Computed values

In10N2AsP3Sb4 (Pm)
functional: DFT-r2SCAN
remark: doubtful: it includes the strain energy of another functional's geometry
enthalpy of mixing ΔH_mix from the R3m end members In5NP2Sb2 and In5NAs2Sb2: 0.190 meV atom⁻¹